DFT results

Calculations on Pb$_{2}$HfTiO$_{6}$ (R3m) with r2SCANh yield a calculated band gap of 3.9 eV.
Calculations on ThMn$_{2}$Si$_{2}$ (I4/mmm) with PBEsol (remark: not the ground state) yield a net moment of 0.7 μB per atom.
With PBE, we obtain for Hf$_{2}$NS (P4/mmm) a volume of 15 Å³ per atom.
With rSCAN, we obtain for Sr2NbTiO6 (P4/mmm) a calculated band gap of 0.0 eV.
Calculations on Ta2O5 (Cmmm) with PBE yield a lowest optical phonon at the zone centre (negative if imaginary) of -28.09 cm⁻¹.
With PBE, we obtain for WGeSi$_{2}$O$_{8}$ (P3) an energy of formation of -2.0 eV per atom.
With MACE-MPA-0 (machine-learned potential), we obtain for AlTaCSi (R3m) a volume of 13 Å³ per atom.
Calculations on CdFeOS (R3m) with PBEsol yield a volume of 14 Å³ per atom.